Calculated properties

transition-state theory on HSE06-D3(BJ)//r2SCAN+rVV10 run on a-SiO2 (4.1 OH/nm²), reaction O-H* + Ru(chd)(CO)3 → O-Ru(CO)3(chd·H)* (Ru(chd)(CO)3 = tricarbonyl(1,3-cyclohexadiene)ruthenium) at a full inhibitor layer of trimethoxy(propyl)silane (bound by Si(nPr)(OMe)3 + H* → SiC5H13O2* + CH4O; 2.8 per nm²), less one molecule per cell,, cell footprint 1.45 nm², gas pressure set to 10 Pa (remark: not checked against measurements; one patch of a glass that a learned potential made; the product can fall back, so it assumes a further step that takes 1 s; the slab has a lower form; with estimated vibrations) finished: log₁₀ of the net reaction rate per surface site (s⁻¹) at 150 °C, side reactions ignored = -26.7, log₁₀ of the net reaction rate per surface site (s⁻¹) at 250 °C, side reactions ignored = -24.5, log₁₀ of the net reaction rate per surface site (s⁻¹) at 350 °C, side reactions ignored = -23.1
LAK on r2SCAN geometries run on low-density a-InGaZnO4 model with ρ = 4.75 g·cm⁻³, In atom (bonded to 5 O; 3.76 Å from the defect) at an O vacancy holding one H (charge -1; as H on metal; the missing O was bonded to 2 In and 1 Ga; nearest metals Ga at 1.9 Å, In at 2.0 Å, In at 3.1 Å, Zn at 3.1 Å and In at 3.8 Å) (remark: such values missed their lab check, which had only other elements; a learned potential made the glass; it may ionize in a larger cell; metals trap two of the electrons, and in HSE06 such forms are almost never as stable as charge +1) finished: C_Q (e²qQ/h) of ¹¹⁵In = -127 MHz
r2SCAN-D4/SMD//B3LYP-D4 with no outer waters run on aqueous half-reaction [CrO3Cl]⁻ + 2 H2O + 3 H⁺ + 3 e⁻ ⇌ [CrCl(OH)3(H2O)2]⁻ (remark: the same calculation in ωB97M-V/SMD missed its lab check; the method's mean absolute error on like measurements is 0.26 V) finished: standard reduction potential E° versus the standard hydrogen electrode = 0.49 V
TASK run on Sm-type elemental lithium (remark: not checked against measurements) finished: A_FS (sum of spin-up and spin-down) = 31.2 Å⁻², v_F (Fermi-surface average) = 10.8 ×10⁵ m/s, Fermi-level DOS per atom = 0.400 states/(eV atom)
LAK + Boltzmann transport with a constant mean free path run on RhSb [Pnma], r2SCAN structure, axes b < a < c (remark: not checked against measurements) finished: transverse ordinary magnetoresistance Δρ/ρ_0 (three-axis mean, B × mean free path = 100 T·nm) = 1.4 %, transverse ordinary magnetoresistance Δρ/ρ_0 (three-axis mean, B × mean free path = 1000 T·nm) = 38 %, orbital LMR at B × MFP = 100 T nm (mean of three axes) = 0.55 %, orbital LMR at B × MFP = 1000 T nm (mean of three axes) = 11 %
LAK on r2SCAN geometries run on indium zinc oxide (amorphous, 1 In per 2 Zn), Zn atom (bonded to 4 O; 3.96 Å from the defect) at interstitial H (charge +1; as a hydroxyl; nearest metals Zn at 2.4 Å, Zn at 2.6 Å, Zn at 2.6 Å, In at 2.7 Å and Zn at 2.8 Å) (remark: such values missed their lab check; a learned potential made the glass; the sign means little, as η is near 1) finished: C_Q(⁶⁷Zn) = 21.9 MHz
RPBE//rev-vdW-DF2 run on the reaction BN* → B* + N* on Mo(321) finished: activation energy from the adsorbed reactant = 1.52 eV
LAK + Boltzmann transport with a constant mean free path run on CClLa2 [R-3m, No. 166], r2SCAN-relaxed structure (remark: not checked against measurements) finished: transverse ordinary magnetoresistance Δρ/ρ_0 (three-axis mean, B × mean free path = 100 T·nm) = 0.30 %, transverse ordinary magnetoresistance Δρ/ρ_0 (three-axis mean, B × mean free path = 1000 T·nm) = 17 %, orbital LMR at B × MFP = 100 T nm (mean of three axes) = 0.12 %, orbital LMR at B × MFP = 1000 T nm (mean of three axes) = 5.8 %